Relaxed structures from a DFT study of the reaction O-Mn(EtCp)* + H2O + H2O → O-Mn(OH)* + EtCpH + H2O (co-reactant's ligand exchange; following O-H* + Mn(EtCp)2 → O-Mn(EtCp)* + EtCpH; the grafted Mn is bonded to one O and one OH of the surface) on α-cristobalite SiO2(101) with 4.9 single silanols per nm²

They can include metastable forms and reference structures, such as a clean host or a free molecule. Learned potentials proposed many of the starting structures, and made any amorphous part.

A slab (C7H28MnO66Si32, net moment 1 μB), relaxed in r2SCAN+rVV10 with the first 40 atoms held:
134
Lattice="12.8567 0 0 -2.0524 12.6918 0 0 0 25" pbc="T T F"
H 7.08 2.814 6
H 3.353 5.987 6
H -0.375 9.16 6
H 8.755 12.333 6
H 1.73 0.184 6.474
H 10.859 3.357 6.474
H 7.132 6.53 6.474
H 3.405 9.703 6.474
O 5.86 1.102 7.332
O 2.133 4.275 7.332
O 11.262 7.448 7.332
O 7.535 10.621 7.332
Si 6.589 2.542 7.355
Si 2.862 5.715 7.355
Si -0.866 8.888 7.355
Si 8.264 12.061 7.355
Si 2.254 0.294 7.843
O 9.266 0.518 7.774
Si 11.383 3.467 7.843
O 5.539 3.691 7.774
Si 7.656 6.64 7.843
O 1.812 6.864 7.774
Si 3.929 9.813 7.843
O 10.942 10.037 7.774
O 0 2.816 7.898
O 9.129 5.989 7.898
O 5.402 9.162 7.898
O 1.675 12.335 7.898
Si 5.232 0.017 8.345
O 2.383 1.84 8.29
Si 1.505 3.19 8.345
O 11.512 5.013 8.29
Si 10.634 6.363 8.345
O 7.785 8.186 8.29
Si 6.907 9.536 8.345
O 4.058 11.358 8.29
O 7.806 2.577 8.414
O 4.078 5.75 8.414
O 0.351 8.923 8.414
O 9.48 12.096 8.414
Si 9.104 1.722 8.844
Si 5.38 4.894 8.849
O 10.41 2.672 8.865
O 6.681 5.85 8.863
Si 1.649 8.066 8.857
O 2.955 9.018 8.864
Si 10.773 11.237 8.851
O -0.775 12.186 8.867
O 5.247 0.615 9.848
O 1.557 3.794 9.844
O 10.692 7.013 9.817
O 6.932 10.176 9.826
O 8.876 1.156 10.335
O 5.211 4.319 10.347
O 10.507 10.666 10.337
O 1.459 7.499 10.36
O 9.29 5.282 11.186
O 5.501 8.487 11.231
Si 4.619 0.353 11.314
O 0.146 2.09 11.256
Si 0.928 3.506 11.301
Si 10.042 6.713 11.254
Si 6.295 9.897 11.276
O 1.775 11.638 11.306
O -0.104 4.702 11.648
O 8.989 7.881 11.608
O 3.625 1.572 11.683
O 5.281 11.092 11.662
Si 9.437 1.338 11.839
Si 5.726 4.527 11.868
Si 1.944 7.684 11.895
O -0.334 10.145 11.933
Si 11.056 10.795 11.853
O 10.893 0.666 11.962
O 7.204 3.916 12.087
O 3.425 7.074 12.106
Si 12.415 1.041 12.347
O 9.589 2.892 12.257
Si 8.753 4.27 12.338
O 5.827 6.09 12.26
O 2.03 9.231 12.341
O -1.665 12.343 12.312
O 5.806 0.367 12.422
O 2.078 3.511 12.443
O 11.203 6.722 12.381
Si 4.967 7.453 12.365
O 7.467 9.888 12.388
Si 1.153 10.599 12.403
O 8.406 0.583 12.824
Si 3.449 2.724 12.811
O 4.697 3.745 12.827
Si -0.343 5.851 12.761
O 0.928 6.847 12.844
Si 8.769 9.006 12.752
O 10.049 9.99 12.839
Si 5.112 12.254 12.769
O 12.537 1.731 13.811
O 8.965 4.989 13.79
O 5.138 8.136 13.835
O 1.148 11.276 13.848
H 9.865 4.946 14.143
O -0.707 5.155 14.19
H 8.668 7.335 14.229
H 6.042 8.191 14.172
O 8.43 8.268 14.166
O 3.4 2.094 14.307
H -0.354 4.27 14.34
O 5.006 11.636 14.278
H 4.599 10.763 14.38
H 0.198 1.206 14.451
H 2.616 1.581 14.596
H -0.252 8.613 14.579
H -0.049 12.288 14.56
H 2.494 8.184 14.923
H 4.477 0.751 15.047
O 1.56 0.283 15.125
H 3.728 12.581 15.2
Mn 1.978 10.892 15.501
O 4.889 0.035 15.574
H 10.401 9.025 15.647
C -0.323 8.654 15.671
C 2.274 8.848 15.745
H -1.485 10.486 15.722
H -0.439 7.612 15.995
H -0.381 12.66 16.029
C 11.304 9.455 16.077
C 0.967 9.177 16.225
H 4.317 9.467 16.448
C 3.243 9.555 16.523
H 11.181 9.474 17.162
C 1.135 10.082 17.314
C 2.521 10.305 17.493
H 0.343 10.53 17.896
H 2.953 11.012 18.187

A slab (C7H28MnO66Si32, net moment 3 μB), relaxed in r2SCAN+rVV10 with the first 40 atoms held:
134
Lattice="12.8567 0 0 -2.0524 12.6918 0 0 0 25" pbc="T T F"
H 7.08 2.814 6
H 3.353 5.987 6
H -0.375 9.16 6
H 8.755 12.333 6
H 1.73 0.184 6.474
H 10.859 3.357 6.474
H 7.132 6.53 6.474
H 3.405 9.703 6.474
O 5.86 1.102 7.332
O 2.133 4.275 7.332
O 11.262 7.448 7.332
O 7.535 10.621 7.332
Si 6.589 2.542 7.355
Si 2.862 5.715 7.355
Si -0.866 8.888 7.355
Si 8.264 12.061 7.355
Si 2.254 0.294 7.843
O 9.266 0.518 7.774
Si 11.383 3.467 7.843
O 5.539 3.691 7.774
Si 7.656 6.64 7.843
O 1.812 6.864 7.774
Si 3.929 9.813 7.843
O 10.942 10.037 7.774
O 0 2.816 7.898
O 9.129 5.989 7.898
O 5.402 9.162 7.898
O 1.675 12.335 7.898
Si 5.232 0.017 8.345
O 2.383 1.84 8.29
Si 1.505 3.19 8.345
O 11.512 5.013 8.29
Si 10.634 6.363 8.345
O 7.785 8.186 8.29
Si 6.907 9.536 8.345
O 4.058 11.358 8.29
O 7.806 2.577 8.414
O 4.078 5.75 8.414
O 0.351 8.923 8.414
O 9.48 12.096 8.414
Si 9.104 1.721 8.843
Si 5.38 4.893 8.848
O 10.41 2.671 8.865
O 6.68 5.85 8.863
Si 1.649 8.066 8.857
O 2.954 9.018 8.864
Si 10.773 11.237 8.851
O -0.774 12.186 8.867
O 5.252 0.617 9.846
O 1.56 3.797 9.842
O 10.694 7.013 9.817
O 6.927 10.174 9.828
O 8.874 1.155 10.334
O 5.212 4.309 10.343
O 10.504 10.67 10.338
O 1.462 7.499 10.361
O 0.158 2.085 11.248
O 9.292 5.283 11.187
O 5.51 8.49 11.25
Si 4.631 0.352 11.314
Si 0.933 3.504 11.298
Si 10.047 6.713 11.256
Si 6.302 9.9 11.285
O 1.799 11.631 11.313
O 8.997 7.881 11.616
O 3.627 1.564 11.682
O -0.102 4.695 11.651
O 5.29 11.095 11.679
Si 9.446 1.337 11.834
Si 11.064 10.796 11.848
O 10.902 0.663 11.945
Si 5.733 4.518 11.861
Si 1.951 7.678 11.896
O -0.323 10.148 11.909
O 7.211 3.905 12.079
O 3.432 7.067 12.103
O 9.602 2.891 12.249
O 5.834 6.081 12.244
Si 12.42 1.041 12.339
Si 8.758 4.265 12.334
O 2.032 9.223 12.349
O -1.656 12.344 12.313
O 5.818 0.378 12.422
O 2.085 3.509 12.439
O 11.209 6.718 12.381
Si 4.975 7.442 12.369
O 7.483 9.894 12.388
Si 1.16 10.594 12.399
O 8.421 0.587 12.828
Si 3.454 2.72 12.804
O 4.706 3.734 12.825
Si -0.337 5.846 12.762
O 0.935 6.839 12.844
Si 8.783 9.01 12.757
O 10.068 9.988 12.841
Si 5.122 12.263 12.781
O 12.53 1.74 13.8
O 8.965 4.98 13.789
O 1.114 11.264 13.848
O 5.141 8.093 13.851
H 9.864 4.936 14.145
O -0.695 5.151 14.194
H 8.682 7.345 14.241
H 6.046 8.189 14.176
O 8.448 8.279 14.175
O 3.396 2.088 14.302
H -0.36 4.256 14.33
O 5.015 11.675 14.3
H 0.184 1.218 14.448
H 4.458 10.886 14.439
H -0.083 12.293 14.543
H 2.607 1.571 14.579
H -0.232 8.715 14.57
H 2.501 8.122 14.926
H 4.478 0.868 15.031
O 1.543 0.296 15.11
H 5.813 0.036 15.187
Mn 2.043 11.019 15.474
O 4.913 0.155 15.555
C -0.274 8.689 15.664
C 2.318 8.801 15.745
H 10.445 9.013 15.724
H -1.469 10.49 15.85
H -0.36 7.627 15.923
H -0.343 12.685 16.011
C 1.024 9.196 16.217
C -1.505 9.44 16.15
H 4.37 9.374 16.363
C 3.302 9.486 16.472
H 11.264 9.399 17.238
C 1.207 10.123 17.276
C 2.616 10.336 17.402
H 0.436 10.544 17.901
H 3.089 11.017 18.095

A slab (C7H28MnO66Si32, net moment 1 μB), relaxed in r2SCAN+rVV10 with the first 40 atoms held:
134
Lattice="12.8567 0 0 -2.0524 12.6918 0 0 0 25" pbc="T T F"
H 7.08 2.814 6
H 3.353 5.987 6
H -0.375 9.16 6
H 8.755 12.333 6
H 1.73 0.184 6.474
H 10.859 3.357 6.474
H 7.132 6.53 6.474
H 3.405 9.703 6.474
O 5.86 1.102 7.332
O 2.133 4.275 7.332
O 11.262 7.448 7.332
O 7.535 10.621 7.332
Si 6.589 2.542 7.355
Si 2.862 5.715 7.355
Si -0.866 8.888 7.355
Si 8.264 12.061 7.355
Si 2.254 0.294 7.843
O 9.266 0.518 7.774
Si 11.383 3.467 7.843
O 5.539 3.691 7.774
Si 7.656 6.64 7.843
O 1.812 6.864 7.774
Si 3.929 9.813 7.843
O 10.942 10.037 7.774
O 0 2.816 7.898
O 9.129 5.989 7.898
O 5.402 9.162 7.898
O 1.675 12.335 7.898
Si 5.232 0.017 8.345
O 2.383 1.84 8.29
Si 1.505 3.19 8.345
O 11.512 5.013 8.29
Si 10.634 6.363 8.345
O 7.785 8.186 8.29
Si 6.907 9.536 8.345
O 4.058 11.358 8.29
O 7.806 2.577 8.414
O 4.078 5.75 8.414
O 0.351 8.923 8.414
O 9.48 12.096 8.414
Si 9.098 1.718 8.848
O 10.408 2.665 8.869
Si 5.38 4.894 8.853
O 6.682 5.849 8.863
Si 1.651 8.064 8.852
O 2.954 9.018 8.862
Si 10.784 11.24 8.857
O -0.777 12.201 8.863
O 5.215 0.662 9.833
O 1.522 3.818 9.828
O 10.653 6.992 9.83
O 6.976 10.182 9.815
O 8.829 1.137 10.331
O 1.462 7.47 10.341
O 5.206 4.331 10.357
O 10.629 10.687 10.371
O 5.51 8.476 11.171
Si 6.286 9.893 11.233
Si 4.576 0.406 11.297
O 0.065 2.161 11.258
Si 0.864 3.576 11.275
O 9.26 5.286 11.262
Si 10.004 6.726 11.279
O 1.759 11.682 11.274
O 5.236 11.081 11.534
O -0.163 4.777 11.607
O 8.966 7.915 11.626
O 3.589 1.612 11.727
Si 9.355 1.29 11.849
Si 5.692 4.543 11.889
Si 1.952 7.695 11.87
Si 11.099 10.855 11.915
O 10.832 0.651 11.954
O 7.157 3.915 12.136
O 3.432 7.081 12.098
O 2.065 9.247 12.242
O -0.281 10.31 12.208
Si 12.325 1.113 12.331
O 9.496 2.839 12.279
O 5.825 6.107 12.274
Si 4.972 7.473 12.334
O 5.805 0.421 12.378
O 2.023 3.6 12.393
Si 8.711 4.248 12.391
O 11.171 6.776 12.401
O 7.427 9.924 12.378
O -1.726 12.429 12.358
Si 1.299 10.662 12.482
Si -0.364 5.91 12.75
Si 8.749 9.063 12.75
Si 5.032 12.173 12.7
O 8.367 0.458 12.83
Si 3.362 2.794 12.828
O 4.633 3.792 12.843
O 0.918 6.887 12.822
O 10.03 10.045 12.827
O 12.435 1.873 13.769
O 5.191 8.228 13.771
O 8.948 4.912 13.859
O 1.641 11.295 13.884
H -0.849 12.646 14.023
H 6.088 8.167 14.132
H 4.885 10.43 14.11
O 4.688 11.38 14.093
H 5.429 0.825 14.208
H 9.857 4.886 14.187
O -0.706 5.206 14.179
O 8.378 8.382 14.182
O 3.183 2.24 14.33
H -0.249 4.383 14.381
H 8.807 7.551 14.411
H 2.534 1.491 14.496
H 12.48 1.359 14.58
H 0.432 12.178 14.662
O 1.734 0.12 14.816
H 1.684 8.303 14.894
H -0.35 9.82 15.031
H -0.762 8.107 15.149
O 5.262 0.716 15.158
H 4.516 1.327 15.289
Mn 2.856 11.4 15.475
C -0.239 8.926 15.646
C 1.229 8.576 15.85
H 4.106 8.899 16.089
H 1.303 7.677 16.475
C 2.053 9.652 16.484
C 3.475 9.675 16.5
H -0.74 9.109 16.599
C 1.59 10.837 17.111
C 3.907 10.867 17.17
H 0.558 11.137 17.218
H 4.927 11.153 17.381
C 2.726 11.588 17.528
H 2.695 12.549 18.022

A slab (C7H28MnO66Si32, net moment 5 μB), relaxed in r2SCAN+rVV10 with the first 40 atoms held:
134
Lattice="12.8567 0 0 -2.0524 12.6918 0 0 0 25" pbc="T T F"
H 7.08 2.814 6
H 3.353 5.987 6
H -0.375 9.16 6
H 8.755 12.333 6
H 1.73 0.184 6.474
H 10.859 3.357 6.474
H 7.132 6.53 6.474
H 3.405 9.703 6.474
O 5.86 1.102 7.332
O 2.133 4.275 7.332
O 11.262 7.448 7.332
O 7.535 10.621 7.332
Si 6.589 2.542 7.355
Si 2.862 5.715 7.355
Si -0.866 8.888 7.355
Si 8.264 12.061 7.355
Si 2.254 0.294 7.843
O 9.266 0.518 7.774
Si 11.383 3.467 7.843
O 5.539 3.691 7.774
Si 7.656 6.64 7.843
O 1.812 6.864 7.774
Si 3.929 9.813 7.843
O 10.942 10.037 7.774
O 0 2.816 7.898
O 9.129 5.989 7.898
O 5.402 9.162 7.898
O 1.675 12.335 7.898
Si 5.232 0.017 8.345
O 2.383 1.84 8.29
Si 1.505 3.19 8.345
O 11.512 5.013 8.29
Si 10.634 6.363 8.345
O 7.785 8.186 8.29
Si 6.907 9.536 8.345
O 4.058 11.358 8.29
O 7.806 2.577 8.414
O 4.078 5.75 8.414
O 0.351 8.923 8.414
O 9.48 12.096 8.414
Si 9.099 1.718 8.85
Si 5.38 4.895 8.846
O 10.409 2.666 8.868
O 6.682 5.849 8.863
Si 1.653 8.068 8.852
O 2.956 9.02 8.862
Si 10.777 11.237 8.855
O -0.778 12.194 8.865
O 5.235 0.64 9.839
O 1.525 3.791 9.846
O 10.672 6.983 9.835
O 6.975 10.19 9.812
O 8.839 1.156 10.342
O 5.196 4.323 10.341
O 1.483 7.493 10.352
O 10.557 10.669 10.351
O 9.296 5.239 11.238
O 5.524 8.479 11.162
Si 6.3 9.896 11.236
Si 4.591 0.379 11.301
O 0.101 2.112 11.301
Si 0.901 3.523 11.306
Si 10.034 6.682 11.281
O 1.738 11.67 11.26
O 8.981 7.85 11.645
O 5.264 11.082 11.572
O 3.619 1.608 11.693
O -0.138 4.715 11.661
O 10.847 0.625 11.943
Si 9.377 1.277 11.86
Si 5.712 4.534 11.859
Si 1.984 7.72 11.876
Si 11.072 10.803 11.882
O -0.311 10.191 12.041
O 7.175 3.886 12.069
O 3.46 7.101 12.11
O 5.858 6.099 12.238
Si 12.353 1.033 12.348
O 9.532 2.824 12.322
Si 5.011 7.468 12.326
O 2.076 9.268 12.287
O -1.706 12.356 12.347
O 5.781 0.361 12.407
O 2.051 3.536 12.437
Si 8.718 4.221 12.365
O 11.196 6.698 12.409
O 7.452 9.891 12.372
Si 1.209 10.645 12.426
Si 5.037 12.181 12.736
O 8.37 0.472 12.839
Si 3.426 2.759 12.824
O 4.661 3.8 12.825
Si -0.304 5.888 12.761
O 0.953 6.891 12.817
Si 8.756 9.011 12.753
O 10.042 9.982 12.83
O 8.89 4.927 13.829
O 5.261 8.198 13.769
O 12.444 1.615 13.87
O 1.358 11.303 13.856
H 12.375 2.562 14.029
H 6.164 8.131 14.113
H 5.063 10.441 14.149
O 4.753 11.36 14.134
O -0.509 5.152 14.21
O 8.372 8.322 14.181
O 3.358 2.183 14.325
H 9.742 4.804 14.261
H 8.728 7.442 14.349
H 2.659 1.498 14.616
H 0.147 12.292 14.614
H 0.922 0.505 14.821
H -0.369 9.646 14.911
H -0.051 5.535 14.963
O 1.82 0.342 15.142
H 4.61 1.359 15.072
H 1.445 7.883 15.067
H -1.032 8.028 15.148
Mn 2.717 11.297 15.322
O 5.213 0.724 15.535
C -0.424 8.811 15.611
H 3.888 8.563 15.937
C 0.971 8.301 15.96
H 5.25 1.007 16.453
H -0.956 9.154 16.5
C 1.888 9.332 16.549
C 3.307 9.314 16.455
H 0.879 7.467 16.673
C 3.821 10.406 17.207
C 1.531 10.456 17.33
H 4.865 10.646 17.35
H 0.526 10.773 17.567
C 2.72 11.111 17.745
H 2.77 11.987 18.378

A slab (C7H28MnO66Si32, net moment 1 μB), relaxed in r2SCAN+rVV10 with the first 40 atoms held:
134
Lattice="12.8567 0 0 -2.0524 12.6918 0 0 0 25" pbc="T T F"
H 7.08 2.814 6
H 3.353 5.987 6
H -0.375 9.16 6
H 8.755 12.333 6
H 1.73 0.184 6.474
H 10.859 3.357 6.474
H 7.132 6.53 6.474
H 3.405 9.703 6.474
O 5.86 1.102 7.332
O 2.133 4.275 7.332
O 11.262 7.448 7.332
O 7.535 10.621 7.332
Si 6.589 2.542 7.355
Si 2.862 5.715 7.355
Si -0.866 8.888 7.355
Si 8.264 12.061 7.355
Si 2.254 0.294 7.843
O 9.266 0.518 7.774
Si 11.383 3.467 7.843
O 5.539 3.691 7.774
Si 7.656 6.64 7.843
O 1.812 6.864 7.774
Si 3.929 9.813 7.843
O 10.942 10.037 7.774
O 0 2.816 7.898
O 9.129 5.989 7.898
O 5.402 9.162 7.898
O 1.675 12.335 7.898
Si 5.232 0.017 8.345
O 2.383 1.84 8.29
Si 1.505 3.19 8.345
O 11.512 5.013 8.29
Si 10.634 6.363 8.345
O 7.785 8.186 8.29
Si 6.907 9.536 8.345
O 4.058 11.358 8.29
O 7.806 2.577 8.414
O 4.078 5.75 8.414
O 0.351 8.923 8.414
O 9.48 12.096 8.414
Si 9.099 1.718 8.848
O 10.408 2.666 8.869
Si 5.379 4.894 8.853
O 6.681 5.849 8.863
Si 1.651 8.065 8.853
O 2.954 9.019 8.862
Si 10.784 11.24 8.858
O -0.777 12.202 8.863
O 5.206 0.655 9.836
O 1.525 3.82 9.827
O 10.652 6.993 9.83
O 6.974 10.183 9.814
O 8.832 1.141 10.332
O 1.464 7.475 10.343
O 5.204 4.333 10.358
O 10.635 10.686 10.373
O 5.495 8.485 11.169
Si 6.278 9.899 11.23
Si 4.572 0.41 11.303
O 0.063 2.163 11.251
Si 0.86 3.579 11.27
O 9.245 5.292 11.254
Si 9.995 6.729 11.275
O 1.75 11.688 11.308
O 5.233 11.093 11.528
O -0.172 4.778 11.594
O 8.96 7.922 11.615
O 3.589 1.622 11.729
Si 9.355 1.299 11.851
Si 5.686 4.551 11.89
Si 1.944 7.697 11.877
Si 11.095 10.855 11.919
O 10.833 0.664 11.96
O 7.149 3.92 12.142
O 3.424 7.082 12.106
O -0.289 10.31 12.233
Si 12.328 1.119 12.332
O 9.492 2.85 12.278
O 5.821 6.117 12.268
Si 4.964 7.481 12.334
O 2.058 9.248 12.254
O 5.807 0.431 12.378
O 2.015 3.607 12.392
Si 8.703 4.257 12.389
O 11.156 6.771 12.401
O 7.417 9.926 12.377
O -1.726 12.432 12.354
Si 1.293 10.659 12.51
Si -0.376 5.905 12.743
Si 8.739 9.064 12.744
Si 5.034 12.181 12.699
O 8.367 0.468 12.83
Si 3.355 2.805 12.827
O 4.624 3.806 12.845
O 0.899 6.891 12.816
O 10.018 10.05 12.825
O 12.444 1.878 13.771
O 5.189 8.237 13.769
O 8.942 4.929 13.853
O 1.627 11.275 13.921
H -0.829 12.632 13.982
H 6.088 8.181 14.125
H 4.865 10.436 14.107
O 4.693 11.39 14.092
H 5.424 0.838 14.172
H 9.851 4.9 14.183
O -0.708 5.184 14.166
O 8.37 8.371 14.171
O 3.177 2.247 14.328
H -0.297 4.328 14.327
H 8.775 7.522 14.376
H 2.531 1.497 14.49
H 12.611 1.366 14.568
H 0.404 12.177 14.71
O 1.707 0.13 14.8
H 2.993 7.439 15.033
H 0.893 8.823 15.047
O 5.269 0.738 15.126
H 4.528 1.355 15.266
H 1.585 6.445 15.406
Mn 2.833 11.454 15.5
C 2.205 7.265 15.768
C 1.367 8.517 15.987
H 4.247 9.022 16.341
C 2.137 9.668 16.56
H 2.682 6.949 16.698
H 0.541 8.294 16.672
C 3.541 9.775 16.663
C 1.564 10.875 17.065
H 0.506 11.091 17.126
C 3.863 11.038 17.245
H 4.856 11.405 17.458
C 2.627 11.719 17.506
H 4.571 0.001 17.962

A slab (C7H28MnO66Si32, net moment 5 μB), relaxed in r2SCAN+rVV10 with the first 40 atoms held:
134
Lattice="12.8567 0 0 -2.0524 12.6918 0 0 0 25" pbc="T T F"
H 7.08 2.814 6
H 3.353 5.987 6
H -0.375 9.16 6
H 8.755 12.333 6
H 1.73 0.184 6.474
H 10.859 3.357 6.474
H 7.132 6.53 6.474
H 3.405 9.703 6.474
O 5.86 1.102 7.332
O 2.133 4.275 7.332
O 11.262 7.448 7.332
O 7.535 10.621 7.332
Si 6.589 2.542 7.355
Si 2.862 5.715 7.355
Si -0.866 8.888 7.355
Si 8.264 12.061 7.355
Si 2.254 0.294 7.843
O 9.266 0.518 7.774
Si 11.383 3.467 7.843
O 5.539 3.691 7.774
Si 7.656 6.64 7.843
O 1.812 6.864 7.774
Si 3.929 9.813 7.843
O 10.942 10.037 7.774
O 0 2.816 7.898
O 9.129 5.989 7.898
O 5.402 9.162 7.898
O 1.675 12.335 7.898
Si 5.232 0.017 8.345
O 2.383 1.84 8.29
Si 1.505 3.19 8.345
O 11.512 5.013 8.29
Si 10.634 6.363 8.345
O 7.785 8.186 8.29
Si 6.907 9.536 8.345
O 4.058 11.358 8.29
O 7.806 2.577 8.414
O 4.078 5.75 8.414
O 0.351 8.923 8.414
O 9.48 12.096 8.414
Si 9.098 1.719 8.845
Si 5.38 4.894 8.85
O 10.409 2.665 8.868
O 6.681 5.851 8.862
Si 1.651 8.064 8.854
O 2.953 9.019 8.862
Si 10.781 11.24 8.857
O -0.777 12.197 8.864
O 5.224 0.628 9.844
O 1.533 3.805 9.837
O 10.659 7.003 9.824
O 6.968 10.189 9.813
O 8.827 1.145 10.329
O 1.469 7.472 10.345
O 5.213 4.326 10.35
O 10.598 10.695 10.37
O 9.251 5.303 11.241
O 5.466 8.52 11.167
Si 6.267 9.925 11.231
Si 4.575 0.399 11.31
O 0.069 2.153 11.261
Si 0.878 3.562 11.287
Si 10.004 6.737 11.269
O 1.709 11.698 11.322
O 5.252 11.136 11.544
O -0.146 4.768 11.613
O 8.965 7.926 11.612
O 3.608 1.644 11.67
Si 9.352 1.317 11.844
Si 5.7 4.562 11.877
Si 1.947 7.699 11.879
Si 11.063 10.852 11.915
O 10.819 0.654 11.954
O 7.162 3.933 12.139
O 3.428 7.094 12.12
O 5.834 6.133 12.231
O 2.046 9.256 12.248
O -0.327 10.269 12.18
Si 12.314 1.11 12.328
O 9.517 2.869 12.256
Si 4.972 7.492 12.327
O 5.765 0.391 12.417
O 2.021 3.564 12.426
Si 8.717 4.269 12.378
O 11.168 6.771 12.392
O 7.405 9.922 12.38
O -1.74 12.423 12.368
Si 1.235 10.644 12.488
Si -0.367 5.906 12.747
Si 8.725 9.06 12.745
Si 5.032 12.22 12.723
O 8.349 0.529 12.839
Si 3.397 2.788 12.805
O 4.632 3.829 12.832
O 0.908 6.891 12.823
O 9.995 10.054 12.836
O 12.418 1.878 13.764
O 8.964 4.938 13.843
O 5.229 8.225 13.768
O 1.507 11.227 13.933
H 1.148 0.061 14.087
H 6.128 8.132 14.119
H 5.113 10.459 14.114
O 4.803 11.378 14.119
H 9.878 4.92 14.161
O -0.719 5.197 14.173
O 8.351 8.356 14.167
O 3.304 2.169 14.293
H -0.286 4.356 14.355
H 8.77 7.515 14.376
H 2.608 1.466 14.498
H 12.324 1.384 14.582
H 0.355 12.173 14.664
O 1.728 0.184 14.85
H 4.619 1.398 15.014
H 3.135 7.147 15.123
H 1.056 8.541 15.096
H 1.708 6.162 15.433
Mn 2.888 11.341 15.38
O 5.281 0.808 15.453
C 2.324 6.968 15.832
C 1.494 8.227 16.052
H 5.387 1.139 16.35
H 4.395 8.827 16.261
H 0.643 7.997 16.701
C 2.267 9.359 16.667
C 3.679 9.524 16.672
H 2.772 6.63 16.769
C 1.713 10.474 17.342
C 3.991 10.723 17.374
H 0.658 10.649 17.502
H 4.984 11.099 17.578
C 2.772 11.308 17.787
H 2.662 12.212 18.371

A slab (C7H28MnO66Si32, net moment 5 μB), relaxed in r2SCAN+rVV10 with the first 40 atoms held:
134
Lattice="12.8567 0 0 -2.0524 12.6918 0 0 0 25" pbc="T T F"
H 7.08 2.814 6
H 3.353 5.987 6
H -0.375 9.16 6
H 8.755 12.333 6
H 1.73 0.184 6.474
H 10.859 3.357 6.474
H 7.132 6.53 6.474
H 3.405 9.703 6.474
O 5.86 1.102 7.332
O 2.133 4.275 7.332
O 11.262 7.448 7.332
O 7.535 10.621 7.332
Si 6.589 2.542 7.355
Si 2.862 5.715 7.355
Si -0.866 8.888 7.355
Si 8.264 12.061 7.355
Si 2.254 0.294 7.843
O 9.266 0.518 7.774
Si 11.383 3.467 7.843
O 5.539 3.691 7.774
Si 7.656 6.64 7.843
O 1.812 6.864 7.774
Si 3.929 9.813 7.843
O 10.942 10.037 7.774
O 0 2.816 7.898
O 9.129 5.989 7.898
O 5.402 9.162 7.898
O 1.675 12.335 7.898
Si 5.232 0.017 8.345
O 2.383 1.84 8.29
Si 1.505 3.19 8.345
O 11.512 5.013 8.29
Si 10.634 6.363 8.345
O 7.785 8.186 8.29
Si 6.907 9.536 8.345
O 4.058 11.358 8.29
O 7.806 2.577 8.414
O 4.078 5.75 8.414
O 0.351 8.923 8.414
O 9.48 12.096 8.414
Si 5.381 4.896 8.847
Si 9.102 1.718 8.852
O 10.408 2.671 8.866
O 6.681 5.851 8.863
Si 1.651 8.068 8.856
O 2.956 9.019 8.862
Si 10.776 11.236 8.851
O -0.777 12.192 8.865
O 5.228 0.646 9.838
O 1.526 3.797 9.842
O 10.66 7.001 9.826
O 6.97 10.185 9.814
O 8.873 1.146 10.346
O 5.212 4.331 10.35
O 10.549 10.643 10.335
O 1.473 7.512 10.364
O 9.263 5.296 11.244
O 5.478 8.514 11.182
Si 6.278 9.92 11.235
Si 4.569 0.387 11.292
O 0.047 2.158 11.284
Si 0.865 3.554 11.291
Si 10.008 6.734 11.271
O 1.718 11.677 11.25
O 5.256 11.127 11.546
O -0.134 4.781 11.62
O 8.962 7.915 11.618
O 3.591 1.616 11.684
Si 9.384 1.312 11.873
Si 5.702 4.563 11.874
Si 1.945 7.731 11.901
Si 11.058 10.824 11.861
O 10.849 0.668 12.039
O -0.335 10.191 12.049
O 7.165 3.939 12.135
O 3.424 7.121 12.143
O 5.818 6.129 12.25
O -1.676 12.389 12.249
O 9.516 2.868 12.287
Si 4.972 7.498 12.345
O 2.048 9.283 12.316
O 5.751 0.374 12.408
Si 12.381 1.065 12.368
O 2.021 3.56 12.425
Si 8.721 4.27 12.384
O 11.171 6.774 12.396
O 7.415 9.921 12.385
Si 1.179 10.658 12.417
Si 8.737 9.058 12.747
Si 5.029 12.217 12.716
O 8.345 0.521 12.838
Si 3.394 2.786 12.79
O 4.639 3.81 12.821
Si -0.362 5.915 12.754
O 0.909 6.907 12.837
O 10.009 10.048 12.826
O 8.952 4.956 13.845
O 5.231 8.229 13.789
O 1.325 11.357 13.839
O 12.57 1.694 13.851
H 6.138 8.156 14.124
H 5.065 10.455 14.109
O 4.751 11.373 14.109
H 9.86 4.921 14.178
O -0.712 5.209 14.182
O 8.369 8.354 14.172
O 3.324 2.204 14.305
H 0.277 1.147 14.432
H -0.274 4.375 14.383
H 8.761 7.494 14.354
H 0.172 12.241 14.539
H 2.629 1.554 14.573
H -0.472 9.731 14.937
H 4.634 1.432 15.011
O 1.697 0.225 15.067
H 1.429 8.064 15.07
H -1.036 8.079 15.195
Mn 2.748 11.381 15.255
O 5.265 0.798 15.433
C -0.471 8.899 15.643
C 0.95 8.456 15.972
H -0.27 12.63 15.983
H 3.859 8.756 16.078
H 5.412 1.103 16.333
H -1.009 9.215 16.539
C 3.246 9.521 16.536
C 1.824 9.519 16.566
H 0.904 7.607 16.667
C 3.712 10.647 17.275
C 1.421 10.663 17.295
H 0.4 10.933 17.528
H 4.747 10.903 17.458
C 2.581 11.352 17.74
H 2.594 12.247 18.348
